DFT results

Within hybrid DFT (HSE06), a neutral B interstitial in CaPt2 (P63/mmc) (36-atom cell) is found to have a near-Fermi-level density of states (DOS, window half-width ≈ 0.4 eV) of 0.375 states/eV per atom. Within DFT (r2SCAN), orthorhombic Ag6 Li3 Zn5 (#38) is found to have a D_calc of 7.774 g/cc, a mean NN distance of 2.689 Å, a unit-cell edge length a of 4.530 Å, a length of lattice vector b of 4.534 Å, a c-axis length of 20.70 Å and an average distance from Li to its 14 nearest neighbors of 2.873 Å. LiLaAg2P2 (P-3m1) was studied in DFT-PBEsol, where its compression modulus equals 88 GPa. Within r²SCAN-L, rhombohedral Cu2 Ga1 Ni1 Sc4 (#166) (remark: doubtful: it includes the strain energy of another functional's geometry) is found to have a formation energy per atom of -0.4 eV/atom. monoclinic Hg2 O1 Te1 Tl4 (#10) was studied in DFT (r2SCAN) (remark: doubtful: it relaxed to a cell whose proportions differ from the given one's by over 8%), where its atomic volume equals 31 Å³/atom. hexagonal Ga6 La1 Ni4 (#187) was studied in hybrid DFT (HSE06), where its formation energy per atom equals -0.5 eV/atom. Ni4Co8PdPt3 (P3m1) was studied in PET-OMat-S (machine-learned potential), where its Hill shear modulus equals 90.03 GPa, its modulus of elasticity (Hill average) equals 235.0 GPa, its elastic tensor component C11 equals 348.8 GPa, its elastic tensor component C12 equals 153.0 GPa, its elastic tensor component C13 equals 113.6 GPa and its elastic tensor component C33 equals 350.4 GPa. Within HISS+SOC, a (11-20) thin film of As2 Au1 Cs3 K2 (about 9 Å thick (on the ordered crystal's own axes), with In for the outermost Au) is found to have an E_vac − E_CBM of 2.4 eV. Within PBEsol+DMFT, As substituting for Fe in FeSi (Pm-3m) (1 in 16) is found to have a largest screened d-shell local moment in the paramagnetic phase of 0.220 Bohr magnetons and a maximum equal-time d-shell moment of 1.616 Bohr magnetons. orthorhombic Ca2 Cu1 Ni1 Sn4(010) surface (#38) (6.5 Å film) was studied in DFT (LDA), where its electron work function equals 3.9 eV. rhombohedral Cd1 O3 Sn1(11-20) surface (#161) (11.1 Å film) was studied in r²SCAN+D3(BJ)-ATM, where its VBM depth below vacuum equals 6.7 eV. The (10-11) surface of Cu6Zn (R-3) (12.7 Å film) was studied in SevenNet-0 (machine-learned potential), where its surface energy per unit area equals 1.6 J/m2. hexagonal Ba1 In1 Pd1 (#189) was studied in DFT-PBEsol, where its softest optical mode frequency at q = 0 (negative if unstable) equals 48.91 cm-1. Within DFT (r2SCAN), the neutral Si vacancy (V_Si) in hexagonal Au1 C2 Nb4 Si1 (#187) (32-atom cell, from the pure elements) is found to have an E_f of 1.7 eV. orthorhombic Co5 Ge1 Mn6(010) surface (#65) (18.1 Å film) was studied in DFT (r2SCAN), where its electron work function equals 4.3 eV. A neutral Mn-on-Ti antisite (Mn_Ti) in orthorhombic In1 Mn1 S3 Ti1 (#63) (36-atom cell) was studied in MGGAC (remark: not the ground state; doubtful), where its near-Fermi-level density of states (DOS, window half-width ≈ 0.4 eV) equals 0.303 states/eV per atom, its spin polarization near the Fermi level equals -51.44 %, its total spin moment m_s of the cell equals 30.1 Bohr magnetons and its largest atomic spin magnetic moment equals 4.432 Bohr magnetons.